Calculated properties

Within r2SCAN, Sc$_{5}$HfN$_{4}$ (space group C2/m, #12) is found to have a per-atom electron population of the occupied Sc(3d) states of 1.7, an E$_{F}$-referenced center of mass of the occupied Sc 3d partial DOS of -2.59 eV, a per-atom electron population of the occupied Hf(5d) states of 2.3, an E$_{F}$-referenced center of mass of the occupied Hf 5d partial DOS of -4.13 eV, a per-atom electron population of the occupied N(2p) states of 4.2 and an E$_{F}$-referenced center of mass of the occupied N 2p partial DOS of -4.59 eV.
Sb$_{2}$AsTe (space group R$\bar{3}$m, #166) was studied in r²SCAN+rVV10, where its V$_{zz}$(Sb) equals 1.28 ×10²¹ V/m², its η of the EFG at Sb equals 0.00, its size of the Sb NMR quadrupolar coupling C$_{Q}$ equals 16.7 MHz, its highest NQR transition frequency for Sb equals 5.02 MHz, its V$_{zz}$(As) equals -2.55 ×10²¹ V/m² and its η of the EFG at As equals 0.00.